r²SCAN predicts that ordered Ti₂Si₀.₅Sn₀.₅ [#12] has an electron-phonon coupling parameter of 0.407 and a 300 K electron mean free path of 3.474 nm. r²SCAN gives Y2HfNiCu2Al3 [Amm2] an electron-phonon coupling parameter of 0.504 and a 300 K electron mean free path of 3.689 nm. r²SCAN predicts that rutile-type IrO₂ (+1% uniaxial strain parallel to [100]) has an electron-phonon coupling parameter of 0.167 and a 300 K electron mean free path of 15.39 nm. r²SCAN predicts that IrPtAl₂ [#67] (keeping the IrCuAl₂ lattice) has an electron-phonon coupling parameter of 0.355 and a 300 K electron mean free path of 7.924 nm. GGA-PBEsol predicts that Ti₅Ag [#65] (remark: doubtful) has an electron-phonon coupling parameter of 0.943 and a 300 K electron mean free path of 1.245 nm. r²SCAN gives Y4SbS3 [Cmmm] an electron-phonon coupling parameter of 0.474 and a 300 K electron mean free path of 4.780 nm. r²SCAN gives Nb6MoSn [Pm-3] an electron-phonon coupling parameter of 0.461 and a 300 K electron mean free path of 3.334 nm. r²SCAN gives Pd7Zn [Fm-3m] (on the lattice of Au7Zn) an electron-phonon coupling parameter of 0.504 and a 300 K electron mean free path of 4.190 nm. r²SCAN predicts that ordered W₀.₅Mo₀.₅C [#38] has an electron-phonon coupling parameter of 0.171 and a 300 K electron mean free path of 22.38 nm. GGA-PBEsol predicts that Ti3Ga [Cmcm] (on the lattice of Ti3Si) has an electron-phonon coupling parameter of 0.249 and a 300 K electron mean free path of 4.993 nm. r²SCAN predicts that fluorite-type CoSi2 [Fm-3m] (+3% biaxial strain in the (110) plane) has an electron-phonon coupling parameter of 0.517 and a 300 K electron mean free path of 8.409 nm. r²SCAN predicts that TaZrCN [#25] has an electron-phonon coupling parameter of 0.400 and a 300 K electron mean free path of 8.473 nm. r²SCAN predicts that HfB [#63] (keeping the NbB lattice) has an electron-phonon coupling parameter of 0.398 and a 300 K electron mean free path of 6.289 nm. r²SCAN gives Zr2GeSi2 [C2/c] an electron-phonon coupling parameter of 0.507 and a 300 K electron mean free path of 5.021 nm. r²SCAN gives Sc2ZrAgCu2Al3 [Amm2] an electron-phonon coupling parameter of 0.424 and a 300 K electron mean free path of 4.583 nm. GGA-PBEsol predicts that RuPtGa2 [Fm-3m] has an electron-phonon coupling parameter of 0.274 and a 300 K electron mean free path of 14.29 nm. r²SCAN gives Ta2HfC3 [Immm] an electron-phonon coupling parameter of 0.669 and a 300 K electron mean free path of 5.348 nm. r²SCAN gives RhNiAs [#216] an electron-phonon coupling parameter of 0.311 and a 300 K electron mean free path of 10.45 nm. r²SCAN gives NiAgGaAl [F-43m] an electron-phonon coupling parameter of 0.511 and a 300 K electron mean free path of 9.323 nm. r²SCAN gives CuPd2Al4 [Cmmm] an electron-phonon coupling parameter of 0.335 and a 300 K electron mean free path of 14.33 nm. r²SCAN predicts that VMo₃N₄ [#187] ([0001]–[1-100] shear strain: +2.4%) has an electron-phonon coupling parameter of 0.964 and a 300 K electron mean free path of 3.352 nm. r²SCAN gives HfGaZn [#74] (keeping the HfGaAl lattice) an electron-phonon coupling parameter of 0.299 and a 300 K electron mean free path of 6.508 nm. r²SCAN predicts that Nb2AsP [Imm2] (remark: doubtful) has an electron-phonon coupling parameter of 0.063 and a 300 K electron mean free path of 33.83 nm. GGA-PBEsol predicts that NbTa₂Mo [#216] (keeping the NbW₂Mo lattice) has an electron-phonon coupling parameter of 0.575 and a 300 K electron mean free path of 6.830 nm.